Calculated properties

At the PET-MAD-S 1.6 (machine-learned potential) level, a rhombohedral Rh2 Sr1 Zn1(11$\bar{2}$0) slab (R$\bar{3}$m, no. 166) (10.9 Å thin film) shows an E$_{surf}$ of 1.30 J/m2.
At the DFT-HSE06 level, the (100) surface of Hf2PtAu (P21/m) (10.2 Å film) (remark: doubtful: it includes the strain energy of another functional's geometry) shows an E$_{surf}$ of 1.73 J/m2.
According to DFT-r2SCAN, a monoclinic Fr2 I5 Tl3(010) slab (C2/m, no. 12) (10.1 Å thin film) has an E$_{surf}$ of 0.13 J/m2.
At the PET-OMat-S (machine-learned potential) level, the (110) surface of NiCu4 (I4/m) (7.9 Å film) shows an E$_{surf}$ of 1.83 J/m2.
At the DFT-HSE06 level, a monoclinic Hf1 Mo8 Nb2(110) slab (C2/m, no. 12) (9.3 Å thin film) (remark: doubtful: it includes the strain energy of another functional's geometry) shows an E$_{surf}$ of 3.27 J/m2.
According to DFT-PBEsol, the (10$\bar{1}$0) surface of trigonal Mo$_2$C (dimolybdenum carbide) (P$\bar{3}$1m, no. 162) (13.5 Å thin film) has an E$_{surf}$ of 3.42 J/m2.
According to PET-OMat-S (machine-learned potential), a tetragonal Fe2 Mn2 Ni3 Pd1(110) slab (P4/mmm, no. 123) (9.3 Å thin film) has an E$_{surf}$ of 1.94 J/m2.
At the PET-OMat-S (machine-learned potential) level, the (100) surface of CdZnSSe (Pmn21) (4.0 Å film) shows an E$_{surf}$ of 0.24 J/m2.
At the DFT-PBEsol level, a monoclinic Bi2 Br2 Mg1 Mn1 S4(110) slab (C2/m, no. 12) (11.1 Å thin film) (remark: not the ground state) shows an E$_{surf}$ of 0.41 J/m2.
According to r²SCAN+SOC, the (110) surface of LuPo (Fm-3m) (8.7 Å film) (remark: doubtful: it includes the strain energy of another functional's geometry) has an E$_{surf}$ of 0.49 J/m2.
At the PET-OMAD-S (machine-learned potential) level, a tetragonal Ca1 Rb1 Sb1(100) slab (P4/nmm, no. 129) (16.0 Å thin film) shows an E$_{surf}$ of 0.42 J/m2.
According to DFT-r2SCAN, a tetragonal Ge3 Ru4 V1(100) slab (I4/mmm, no. 139) (4.2 Å thin film) has an E$_{surf}$ of 1.55 J/m2.
According to MACE-MPA-0+D3(BJ) (machine-learned potential), an orthorhombic Cd2 S4 Se1 Zn3(100) slab (Imm2, no. 44) (3.9 Å thin film) has an E$_{surf}$ of 0.48 J/m2.
At the DFT (LDA) level, the (100) surface of K2HgSeTe (P21/m) (15.9 Å film) (remark: doubtful: it includes the strain energy of another functional's geometry) shows an E$_{surf}$ of 0.15 J/m2.
At the MACE-MPA-0 (machine-learned potential) level, the (100) surface of Mg5Sb (Cmmm) (11.1 Å film) shows an E$_{surf}$ of 0.54 J/m2.
According to DFT-PBEsol, a hexagonal Ni1 P1 Rh1(10$\bar{1}$0) slab (P$\bar{6}$2m, no. 189) (5.1 Å thin film) has an E$_{surf}$ of 1.83 J/m2.
At the r²SCAN+SOC level, the (11-20) surface of Ag2PdSn (P-6m2) (4.5 Å film) (remark: doubtful: it includes the strain energy of another functional's geometry) shows an E$_{surf}$ of 0.75 J/m2.
According to PET-OMAD-S (machine-learned potential), a tetragonal Mo1 W2(100) slab (I4/mmm, no. 139) (11.0 Å thin film) has an E$_{surf}$ of 4.06 J/m2.
According to vdW-DF, the (100) surface of Sr2Mn3As2O2 (I4/mmm) (7.8 Å film) (remark: doubtful: it includes the strain energy of another functional's geometry) has an E$_{surf}$ of 1.01 J/m2.
According to DFT-PBEsol, a rhombohedral Bi1 In1 Se2(10$\bar{1}$0) slab (R$\bar{3}$m, no. 166) (3.7 Å thin film) has an E$_{surf}$ of 0.48 J/m2.
According to HISS+SOC, a trigonal Au1 Ni1 Sb1 Sn1(11$\bar{2}$0) slab (P3m1, no. 156) (8.2 Å thin film) (remark: doubtful: it includes the strain energy of another functional's geometry) has an E$_{surf}$ of 0.92 J/m2.
According to r²SCAN+D3(BJ)-ATM, the (11-20) surface of Ag2Cu5 (R-3m) (5.3 Å film) has an E$_{surf}$ of 1.57 J/m2.
According to DFT-r2SCAN, a tetragonal Mg1 Sc1 Zr2(110) slab (P4mm, no. 99) (8.9 Å thin film) has an E$_{surf}$ of 1.38 J/m2.
According to GAM, the (010) surface of monoclinic Fe$_2$P$_2$O$_7$ (ferrous pyrophosphate) (P2$_1$/c, no. 14) (4.9 Å thin film) (remark: doubtful: it includes the strain energy of another functional's geometry) has an E$_{surf}$ of 0.51 J/m2.